Simulation summary

Compound  Case  Functional  Separation of the closest atomic planes of layers 1 and 2 (numbered bottom to top) [Å]  Separation of the closest atomic planes of layers 2 and 3 (numbered bottom to top) [Å]  Separation of the closest atomic planes of layers 3 and 4 (numbered bottom to top) [Å]  Separation of the closest atomic planes of layers 4 and 5 (numbered bottom to top) [Å]  Separation of the closest atomic planes of layers 5 and 6 (numbered bottom to top) [Å]
6-layer stack of BN in Ab Bc Ab Ca Ab Bc stacking  sites labeled bottom to top, uppercase for anions and lowercase for cations  r²SCAN+rVV10  3.276  3.263  3.258  3.261  3.277